{"formula": "(010)-oriented AlNbO4 surface", "sg": "Pbcn", "case": "5.6 Å thin film", "xc": "DFT-r2SCAN", "electron affinity [eV]": 3.41}
{"formula": "W3Au5", "sg": "Im-3m", "xc": "PET-OMat-S (machine-learned potential)", "remark": "doubtful: the cell and its end members may not have kept one structure", "energy of mixing from W and Au in the Im-3m structure [meV/atom]": 697.4}
{"formula": "GeSiN2O", "sg": "Cm", "xc": "DFT-PBEsol", "volume [Å³/atom]": 12.8}
{"formula": "(0001)-oriented WSn2 surface", "sg": "P6222", "case": "5.0 Å thin film", "xc": "DFT-r2SCAN", "mean distance to the nearest neighbour [Å]": 2.756, "distance between the film's outermost nuclei [Å]": 3.161, "shortest distance between two atoms [Å]": 2.756}